Simulation summary

[DFT-r2SCAN] Li7BaCd2 in P6/mmm: formation energy = -0.12 eV atom⁻¹
[r2SCAN+rVV10] YAg2BiSe4 in #74: formation energy = -0.85 eV atom⁻¹
[DFT-r2SCAN] K2B2S3O13 in #155: formation energy = -1.85 eV atom⁻¹
[rev-vdW-DF2] Ba2SeBr3 in #2: formation energy = -2.08 eV atom⁻¹
[DFT-r2SCAN] KBaSb in #194: formation energy = -0.89 eV atom⁻¹
[DFT-r2SCAN] Ni3Al3Si4 in #107: formation energy = -0.27 eV atom⁻¹
[DFT-r2SCAN] cobalt(IV) fluoride in #64: formation energy = -1.72 eV atom⁻¹
[DFT-r2SCAN] KLiS in #129: formation energy = -1.43 eV atom⁻¹
[HSEsol] Li5CuTe3 in #156: formation energy = -0.99 eV atom⁻¹
[r2SCAN+U] cesium manganese triiodide in #194: formation energy = -1.26 eV atom⁻¹
[DFT-PBE] half-Heusler NiZnSb: formation energy = -0.22 eV atom⁻¹
[r2SCAN+U] HgMoF6 in #148: formation energy = -2.30 eV atom⁻¹
[DFT-r2SCAN] Li3YCl6 in #146: formation energy = -2.29 eV atom⁻¹
[DFT-r2SCAN] elpasolite Cs2NaLuBr6 in #225: formation energy = -2.08 eV atom⁻¹
[HSEsol] Cs3Li3TeSe2 in #59: formation energy = -1.28 eV atom⁻¹
[DFT-r2SCAN] SnSiN2 in #46: formation energy = -0.54 eV atom⁻¹
[r2SCAN+U] NaMn23O48 in #65: formation energy = -1.75 eV atom⁻¹
[DFT-r2SCAN] Ba4ZnRuO8 in C2/m: formation energy = -2.28 eV atom⁻¹
[DFT-r2SCAN] LiOH·H2O in #38: formation energy = -1.21 eV atom⁻¹; vs measured: LiOH(H2O) (C2/m): formation enthalpy = -188.77 kcal/mol (single crystal, 298 K)
[r2SCAN+rVV10] platinous bromide in #58: formation energy = -0.23 eV atom⁻¹; vs measured: PtBr2 (phase not stated): formation enthalpy = -82 kJ/mol, or -0.283 eV/atom (298 K)
[r2SCAN+U+rVV10] Mn2MoBr7 in #13: formation energy = -1.07 eV atom⁻¹
[DFT-r2SCAN] Ca2Rh2Ge in #43: formation energy = -0.70 eV atom⁻¹
[DFT-r2SCAN] Al(CO3)F in #174: formation energy = -2.43 eV atom⁻¹
[DFT-r2SCAN] MgPtAu4 in #65: formation energy = -0.33 eV atom⁻¹
[DFT-r2SCAN] Ta2WC2 in #139: formation energy = -0.42 eV atom⁻¹
[DFT-r2SCAN] CsScHfO4 in I-4: formation energy = -3.20 eV atom⁻¹
[DFT-r2SCAN] WIr2B3 in P-6m2, no spin: formation energy = -0.14 eV atom⁻¹
[DFT-PBE] Ti4Ta5Ru9 in #164: formation energy = -0.51 eV atom⁻¹
[r2SCAN+U] Ca3LaMn3O9 in #1: formation energy = -2.75 eV atom⁻¹
[DFT-r2SCAN] Na4Pd9Sn3 in #221: formation energy = -0.32 eV atom⁻¹
[r2SCAN+U] LuMoI2Cl4 in #51: formation energy = -1.60 eV atom⁻¹
[r2SCAN+rVV10] Tl3TmTe6 in #12: formation energy = -0.55 eV atom⁻¹